compound, space group, system, method, result
Ga2TiO5, Cmcm, -, "derived from HSE06, and from the study of self-trapping (r2SCAN, with the carrier's self-interaction removed), with any spin-orbit correction", "theoretical energy gap, corrected for any spin-orbit coupling, minus the depth of the self-trapped hole (STH) state measured from the VBM 2.78 eV"
Pd32C, "Pm-3m, No. 221", spin-restricted, DFT (r2SCAN), D_calc 11.68 g/cm³; cohesion energy 4.18 eV/atom; Fermi-level density of states 1.826 per eV per atom
ZnSnF6 (zinc hexafluorostannate), "R-3, No. 148", -, hybrid DFT (HSE06), theoretical minimum direct band gap 6.40 eV; theoretical fundamental gap including spin–orbit effects 6.39 eV
Tb3Cu2Ge4, C2/m, -, DFT (r2SCAN), D_calc 8.38 g/cm³; formation energy ΔE_cp relative to the most competing phases -16 meV per atom; Fermi-level density of states 0.37 per eV per atom